Simulation summary

half-Heusler TaRuSb(100) with a TaN(11-20) (P-62m) overlayer; r2SCAN+rVV10 with HSE06 band edges (remark: this method failed a lab check: a barrier's change between two metals on one substrate); electron barrier height 0.907 eV; hole barrier height 0.339 eV
monoclinic XeF3(10-1)/rhombohedral Bi2Se3(0001); r2SCAN+rVV10 with HSE06 band edges; valence band offset ΔEv (positive if lower in Bi2Se3) -3.22 eV; conduction band offset ΔEc (positive if lower in Bi2Se3) 0.795 eV
tetragonal CuAlS2(101) covered by thortveitite-type In2Si2O7(010); r2SCAN+rVV10; W_sep 1.48 J m⁻²; shortest distance across the interface 1.72 angstrom; interfacial dipole -1.44 eV
C2/m As2Te3(001) on Pm-3m SrTiO3(100), fit 2; r2SCAN+rVV10 with HSE06 band edges; valence band offset ΔEv (positive if lower in SrTiO3) 2.62 eV; conduction band offset ΔEc (positive if lower in SrTiO3) -0.0519 eV
CsCl-type TlCl(110) covered by cubic GaP(110); r2SCAN+rVV10; W_sep 0.657 J m⁻²; shortest distance across the interface 2.43 angstrom; interfacial dipole 1.17 eV
CaFe2O4-type SrY2O4(001) covered by cubic MgAg(100); r2SCAN+rVV10; shortest distance across the interface 2.01 angstrom; interfacial dipole 1.78 eV
KBaHg6 (Amm2); r2SCAN; E_form -0.37 eV atom⁻¹
tetragonal Ca2ZnN2(001) with a β-W(100) overlayer; r2SCAN+rVV10 with HSE06 band edges (remark: this method failed a lab check: a barrier's change between two metals on one substrate); electron barrier height 0.500 eV; hole barrier height 1.10 eV
Bi2Se3 on SiH; r2SCAN+rVV10; interlayer binding energy per unit area 8.60 meV/Å²; interface spacing 2.65 angstrom; interfacial dipole 0.0345 eV
cubic GaAs(111)A covered by fluorite-type RaF2(111), lattice match 2; r2SCAN+rVV10; W_sep 0.498 J m⁻²; shortest distance across the interface 1.97 angstrom; interfacial dipole -0.857 eV
cubic ScN(100) covered by fcc Cu(100); r2SCAN+rVV10; shortest distance across the interface 2.05 angstrom; interfacial dipole 1.31 eV
rhombohedral RbNdO2(10-14)/cubic Ge(111); r2SCAN+rVV10 with HSE06 band edges (remark: 4f levels left out); valence band offset ΔEv (positive if lower in Ge) -2.58 eV; conduction band offset ΔEc (positive if lower in Ge) 1.54 eV
InSe(0001) (P63/mmc) covered by orthorhombic NiGe(101); r2SCAN+rVV10 (remark: this method failed a lab check: work of separation); W_sep 0.672 J m⁻²
tetragonal MgH2(110)/trigonal SnS2(0001); r2SCAN+rVV10 with HSE06 band edges; valence band offset ΔEv (positive if lower in SnS2) -0.0509 eV; conduction band offset ΔEc (positive if lower in SnS2) 2.55 eV
L12 HfAl3; r2SCAN; cell volume per atom 16.8 Å^3/atom
NbC on Ga2AsSb(001); r2SCAN with HSE06 band edges (remark: this method failed a lab check: a barrier's change between two contacts on one III–V crystal; this method failed a lab check: a barrier's change between two nitrides or other such compounds on Si or Ge); electron barrier height 0.138 eV; hole barrier height 0.274 eV
Fd-3m Ge(100) on I-42d CaGeN2(001); r2SCAN+rVV10; shortest distance across the interface 1.83 angstrom
tetragonal CuGaSe2(110) with an orthorhombic RuB2(110) overlayer; r2SCAN+rVV10 with HSE06 band edges (remark: this method failed a lab check: a barrier's change between two metals on one substrate); electron barrier height 0.298 eV; hole barrier height 1.07 eV
cubic Ge(111) covered by tetragonal ZrO2(100), lattice match 2; r2SCAN+rVV10; W_sep 1.02 J m⁻²; shortest distance across the interface 1.83 angstrom; interfacial dipole -2.09 eV
BiOI/BiOBr heterobilayer; r2SCAN+rVV10 with HSE06 band edges; conduction band offset ΔEc (positive if lower in BiOBr) 0.0845 eV
triclinic In4Sn3O12(001) covered by bcc Nb(111); r2SCAN+rVV10 (remark: this method failed a lab check: work of separation); W_sep 3.83 J m⁻²
Fm-3m ZrC(100) on P21/m HfSe3(001); r2SCAN+rVV10 (remark: this method failed a lab check: work of separation); W_sep 0.664 J m⁻²
rhombohedral Bi2GeTe4(0001) covered by α-Bi2Ti4O11(100); r2SCAN+rVV10; W_sep 0.171 J m⁻²; shortest distance across the interface 3.20 angstrom; interfacial dipole 0.187 eV
Ir on BAs(110); r2SCAN; areal energy density of the interface 1.07 J m⁻²